[transition-state theory on optB88-vdW//r2SCAN+rVV10 (no better than guessing on published processes)] bare Cu(111) versus amorphous Al2O3 with 7.2 OH per nm², initial uptake of trimethylaluminium after the inhibitor (dimethylamino)trimethylsilane (100 Pa; a full layer wherever it stays), precursor at 10 Pa (remark: r2SCAN+rVV10 missed its lab check on sticking probabilities; first steps on ideal surfaces, not a film's selectivity; one patch of a glass that a learned potential made; the limits are for a further step that takes 1 s or no time; the slab has a lower form; this approach missed its lab check on selectivity): lower limit of log10 r_uptake(Cu(111)) − log10 r_uptake(Al₂O₃) at 150 °C = -6.3, upper limit of the log10 uptake-rate ratio Cu(111)/Al₂O₃ at 150 °C = 2.4